We ran r²SCAN on ordered CdSe<sub>0.25</sub>Te<sub>0.75</sub> [#156] and found that its formation energy is -0.60 eV/atom.

When NaCl-type CdS (+4.5% [001] uniaxial strain) is calculated with r²SCAN, the calculated smallest direct gap is 2.083 eV. Experimentally, unstrained CdS (wurtzite, P63mc) has a band gap of 2.42 eV (at Γ).